Simulation summary

The reaction O-AlCl2* + OH → O-AlCl(OH)* + Cl (ligand's substitution by a radical; following O-H* + AlCl3 → O-AlCl2* + HCl; the grafted Al is bonded to one O and one OH of the surface) on α-cristobalite SiO2(101) with 4.9 single silanols per nm² (1.63 nm² cell) was studied in RPBE//r2SCAN+rVV10 (remark: not checked against measurements), where its TS energy relative to isolated reactants equals -0.61 eV and its back-reaction barrier from the surface-bound products equals 0.17 eV.

The reaction Hf(NMe2)4 → C8H23HfN4* + H* (by C-H scission; Hf(NMe2)4 = tetrakis(dimethylamido)hafnium) at a full inhibitor layer of benzenethiol (bound by PhSH → C6H5* + S* + ½ H2; 2.0 per nm²) on clean W(110) surface (1.48 nm² supercell) was studied in optB88-vdW//r2SCAN+rVV10 (remark: not checked against measurements; an unconfirmed saddle), where its ETS relative to the separated reactants equals -0.43 eV, its activation barrier from the adsorbed state equals 0.69 eV and its ΔETS, inhibited minus uninhibited surface, each at its best site equals 2.50 eV.

The reaction O-H* + HfCp2Me2 → O-Hf(C5H5)2Me* + CH4 (HfCp2Me2 = bis(cyclopentadienyl)dimethylhafnium) at a full inhibitor layer of trimethoxy(propyl)silane (bound by Si(nPr)(OMe)3 + H* → SiC5H13O2* + CH4O; 2.5 per nm²) on a-HfO2 with a surface OH coverage of 6.7 per nm² (1.19 nm² supercell) was studied in ωB97M-V//r2SCAN+rVV10 (remark: not checked against measurements; from a constrained structure, not a true saddle; one patch of a glass that a learned potential made), where its ETS relative to the separated reactants equals 3.19 eV, its activation barrier from the adsorbed state equals 3.98 eV and its ΔETS, inhibited minus uninhibited surface, each at its best site equals 3.52 eV.

The reaction MoO2Cl2 → MoO2Cl2* (between the inhibitors) at a full inhibitor layer of butanethiol (bound by BuSH → C4H9S* + ½ H2; 5.7 per nm²), less one molecule per cell, on clean Ru(0001) surface (1.57 nm² supercell) was studied in rev-vdW-DF2//r2SCAN+rVV10 (remark: not checked against measurements; the top may be a constrained point on the way into the layer), where its ETS relative to the separated reactants equals -0.34 eV.

The reaction N-H* + Hf(OtBu)4 → N-Hf(OtBu)3* + tBuOH (Hf(OtBu)4 = tetrakis(tert-butoxo)hafnium) at a full inhibitor layer of acetic acid (bound by AcOH + NH2* → C2H3O2* + NH3; 4.3 per nm²) on NH2/NH-terminated amorphous Si3N4 (4.3 NH2/nm², 4.3 NH/nm²) (1.16 nm² supercell) was studied in rev-vdW-DF2//r2SCAN+rVV10 (remark: not checked against measurements; from a constrained structure, not a true saddle; its edge-sharing tetrahedra may be unusually reactive; one patch of a glass that a learned potential made; the slab has a lower form), where its ETS relative to the separated reactants equals 1.99 eV and its ΔETS, inhibited minus uninhibited surface, each at its best site equals 2.64 eV.

The reaction Hf(OiPr)4 → Hf(OiPr)3* + OiPr* (Hf(OiPr)4 = tetraisopropoxohafnium) on a-Al2O3 with a surface OH coverage of 7.2 per nm² (2.22 nm² supercell) was studied in rev-vdW-DF2//r2SCAN+rVV10 (remark: r2SCAN+rVV10 missed its lab check on barriers; a higher saddle may lie on the way; an unconfirmed saddle; one patch of a glass that a learned potential made; other bonds change too; the saddle may be that of another motion; the slab has a lower form), where its ETS relative to the separated reactants equals -2.16 eV.